Simulation summary

At the HSE level, LaBiO2Te in I4mm (on the lattice of LaYO2Te) shows a calculated electronic band gap of 1.57 eV.